Computed values

1. AuPbBi (P3m1), +2% biaxial strain parallel to (0001): PET-OMat-S (machine-learned potential) volume 31.0 Å³ per atom
2. Ba₂Sc₂O₅ (P4/mmm), pressure: 3 GPa: HLE16 calculated smallest direct gap 3.164 eV
3. ScBiO₃ (Cc), +0.75% uniaxial strain parallel to [001]: MACE-MPA-0+D3(BJ) (machine-learned potential) energy relative to the unstrained cell 0.408 meV/atom, uniaxial stress, positive in tension 1.269 GPa
4. Hf₃Ta₄N₇ (C2/m): MACE-MPA-0 (machine-learned potential) formation energy -1.33 eV per atom
5. cubic perovskite SrFeO₃ (Pm3̄m), +1% biaxial strain parallel to (001): r²SCAN density of states within about 0.2 eV of the Fermi level 0.158 states/eV per atom, spin polarisation near the Fermi level 22.72 %, largest spin moment on one atom 3.388 μB, energy relative to the unstrained cell 1.734 meV/atom, mean in-plane stress, positive in tension 2.794 GPa [experiment: unstrained SrFeO3 (cubic perovskite, Pm-3m): ordered moment 2.7 μB (for Fe, 77 K, stoichiometric, helical order)]
6. InBAs₂ (Cm): LDA density of states within about 0.4 eV of the Fermi level 0.119 states/eV per atom
7. Mn₅Ga (Cmmm), -0.5% biaxial strain parallel to (001): GGA-PBEsol lattice constant a 3.798 Å, lattice constant b 9.109 Å, lattice constant c 3.831 Å, density 8.631 g/cm³, mean distance to the nearest neighbour 2.374 Å, shortest distance from Ga to its first shell of neighbours 2.495 Å
8. Ag₂PbSSe₂ (Cmc2₁), at the lattice parameters of Ag₂SnSSe₂: r²SCAN density of states within about 0.4 eV of the Fermi level 0.285 states/eV per atom